At the r2SCAN ΔSCF on r2SCAN+rVV10 geometries level, a surface Hf atom (bonded to 6 O, and to Cl of the adsorbate; 0.9 Å below the adsorbate-free surface's top heavy atom) beside the adsorbed product of the step MoO2Cl2 → MoO2Cl* + Cl* on HfO₂(1̄11) (monoclinic, clean surface) (surface coverage 0.76 nm⁻²) (remark: its lab check passed, but had no case like this; its calibration, in a metal, may not carry over; the product may have lower forms; less sure for a transition metal in a compound) shows a Hf 4f7/2 BE (vs. E_vac of the adsorbate-free surface, one-point calibration to experiment) of 22.04 eV.